Calculated properties

La$_2$YCu$_2$Al$_7$ (R$\bar{3}$m) | DFT-r2SCAN | absorption of a small sphere in water (400 to 700 nm) 11 μm²/μm³ | absorption of a small sphere in water (700 to 1350 nm) 3.6 μm²/μm³
Zr$_2$TaAl (Pmmm) | DFT-r2SCAN | absorption of a small sphere in water (400 to 700 nm) 13 μm²/μm³ | absorption of a small sphere in water (700 to 1350 nm) 4.5 μm²/μm³
Pd$_2$AgZn$_9$ (P4/mmm) | DFT-r2SCAN | absorption of a small sphere in water (400 to 700 nm) 18 μm²/μm³ | absorption of a small sphere in water (700 to 1350 nm) 2.6 μm²/μm³
Sc2Pt2Si (C2/c) | DFT-r2SCAN | absorption of a small sphere in water (400 to 700 nm) 17 μm²/μm³ | absorption of a small sphere in water (700 to 1350 nm) 5.4 μm²/μm³
NbPt12Zn3 (P4/mmm) | DFT-r2SCAN | absorption of a small sphere in water (400 to 700 nm) 11 μm²/μm³ | absorption of a small sphere in water (700 to 1350 nm) 3.5 μm²/μm³
VZn$_6$ (Fm$\bar{3}$m) | DFT-r2SCAN | absorption of a small sphere in water (400 to 700 nm) 11 μm²/μm³ | absorption of a small sphere in water (700 to 1350 nm) 6.8 μm²/μm³
Ba$_2$In$_3$Ga$_4$Ge (P$\bar{4}$m2) | DFT-r2SCAN | absorption of a small sphere in water (400 to 700 nm) 13 μm²/μm³ | absorption of a small sphere in water (700 to 1350 nm) 4.3 μm²/μm³
V$_3$Fe$_2$Pt$_3$ (Immm) | DFT-r2SCAN | absorption of a small sphere in water (400 to 700 nm) 9.2 μm²/μm³ | absorption of a small sphere in water (700 to 1350 nm) 4.4 μm²/μm³
Mg$_8$Al (I4/mmm) | DFT-r2SCAN | absorption of a small sphere in water (400 to 700 nm) 4.3 μm²/μm³ | absorption of a small sphere in water (700 to 1350 nm) 1.3 μm²/μm³
MoCoZn$_2$ (P4mm) | DFT-r2SCAN | absorption of a small sphere in water (400 to 700 nm) 8.5 μm²/μm³ | absorption of a small sphere in water (700 to 1350 nm) 3.8 μm²/μm³
Cu4Te2SeS (I-42m) | DFT-r2SCAN | absorption of a small sphere in water (400 to 700 nm) 53 μm²/μm³ | absorption of a small sphere in water (700 to 1350 nm) 3.9 μm²/μm³
ScCuSi$_2$ (Cmcm) | DFT-r2SCAN | absorption of a small sphere in water (400 to 700 nm) 14 μm²/μm³ | absorption of a small sphere in water (700 to 1350 nm) 4.3 μm²/μm³